Simulation summary

When sodalite-type tetracalcium trialuminate is calculated with Boltzmann equation in the hybrid HSE06, the avg. phonon linewidth/frequency (300 K, BTE, HSE06) is 1.32 %.
When Be₂Sn₂As₃P (C2) is calculated with BSE on r2SCAN, the linear dichroism in P K-edge XAS is 0.50 Mb and the redshift of the first phosphorus K-edge peak from the conduction band onset by the Bethe-Salpeter equation is 0.0 eV.
When half-Heusler TaRuSb(210) surface is calculated with r2SCAN, the γ_surf is 2.19 J m⁻².
We ran r2SCAN on ScNi₈P₂ (C2/m) and found that its electron-phonon resistivity at 300 K is 20.8 uOhm cm.
When PbHo₂O₂ (Cmcm) is calculated with HSE06 (remark: 4f moments left out), the magnetic moment is 0.00 μ_B/atom.
We ran anisotropic Eliashberg theory in r2SCAN on ScPdGa (Pnma) and found that its r2SCAN superconducting critical temperature from the anisotropic Eliashberg equations with any spin–orbit coupling (SOC) correction applied is 1.6 K.
We ran r2SCAN on La₂GaN₃(10-1) surface (C2/c) and found that its VBM depth below vacuum is 3.37 eV.
We ran r2SCAN on Mn₃Pd₅ (P4/mmm) and found that its maximum local magnetic moment is 4.14 Bohr magnetons, its μ_0M is 0.42 T, its abs(P(E_F)) is 12 % and its ferromagnetic stabilization energy relative to the lowest competing magnetic order is -115 meV per magnetic atom. Experimentally, Mn3Pd5 (orthorhombic, Cmmm) has an ordered moment of 4.2 μB (powder, for Mn, one of two inequivalent Mn sites, neutron diffraction).
When NaCd (Fd-3m) is calculated with r2SCAN, with independent particles, the Im(ñ) of the film at 193 nm is 1.07, the Re(ñ) of the film at 193 nm is 0.29 and the thickness needed to block 193 nm light to OD 3 is 112 nm.
When BaIn₂Sb₄ (Pnma) is calculated with r2SCAN, the E_f is -0.51 eV per atom.
When SrRuO₄ (I4₁/a) is calculated with Boltzmann equation in r2SCAN (remark: without scattering by spins), the max-to-min anisotropy ratio of the phonon thermal conductivity at 300 K from r²SCAN BTE calculations is 1.18, the smallest principal value of the lattice thermal conductivity tensor at 300 K from the Boltzmann transport equation with r²SCAN is 1.58 W/m-K, the average lattice thermal conductivity at 300 K from the Boltzmann transport equation with r2SCAN is 1.77 W/m-K and the mean phonon thermal conductivity κ_ph at 300 K and 50 nm grain size calculated with the r2SCAN functional is 1.5 W/m-K.
When NiZn5 (P-62m) is calculated with r2SCAN+rVV10, the mean atomic volume is 12.8 Å^3/atom.